Computed values

crystal, system, theory, remark, result
non-crystalline SiO2 with 4.1 surface OH groups per square nanometer, "reaction [C4H12NSi]* + Ru(cymene)(chd) → [C4H12NSi]Ru(cymene)* + chd (Ru(cymene)(chd) = (1,3-cyclohexadiene)(p-cymene)ruthenium) at a full inhibitor layer of bis(dimethylamino)dimethylsilane (bound by SiMe2(NMe2)2 + H* → SiC4H12N* + C2H7N; 2.1 per nm²), less one molecule per cell,, 1.45 nm² cell", HSE06-D3(BJ)//r²SCAN+rVV10, "not checked against measurements; from a constrained structure, not a true saddle; one patch of a glass that a learned potential made; the reference layer relaxed to a lower form; the slab has a lower form; the true top may be higher", saddle-point energy relative to the isolated reactants 1.84 eV; activation barrier relative to the adsorbed state 2.87 eV
clean W(110), "reaction MeSO3H → CH3O3S* + H* (by C-H scission; MeSO3H = methanesulfonic acid), 1.13 nm² cell", r²SCAN+rVV10, this method missed its lab check on barriers; a lower path may exist, saddle-point energy relative to the isolated reactants -0.63 eV
clean Ru(0001), "reaction Ru(C6H6)(chd) → Ru(chd)* + C6H6* (Ru(C6H6)(chd) = (benzene)(1,3-cyclohexadiene)ruthenium), 1.01 nm² cell", optB88-vdW//r²SCAN+rVV10, r2SCAN+rVV10 missed its lab check on barriers; a higher saddle may lie on the way; crowded by its periodic images; the saddle covers only part of the step, saddle-point energy relative to the isolated reactants -2.39 eV
non-crystalline Al2O3 with 7.2 surface OH groups per square nanometer, "reaction O-H* + MoO2Cl2 → O-MoO2Cl* + HCl at a full inhibitor layer of benzotriazole (bound by benzotriazole + OH* → C6H4N3* + H2O; 3.6 per nm²), less one molecule per cell,, 1.11 nm² cell", rev-vdW-DF2//r²SCAN+rVV10, not checked against measurements; one patch of a glass that a learned potential made; the slab has a lower form, "saddle-point energy relative to the isolated reactants -0.19 eV; activation barrier relative to the adsorbed state 0.99 eV; reaction energy to the adsorbed products, relative to the separated reactants -0.39 eV; net reaction energy with reactants and products at infinite separation -0.19 eV"
a-Si3N4 with 4.3 NH2/nm² and 4.3 NH/nm², "reaction N-H* + MoOF4 → N-MoOF3* + HF, 1.16 nm² cell", optB88-vdW//r²SCAN+rVV10, r2SCAN+rVV10 missed its lab check on barriers; its edge-sharing tetrahedra may be unusually reactive; one patch of a glass that a learned potential made; the slab has a lower form, saddle-point energy relative to the isolated reactants -0.74 eV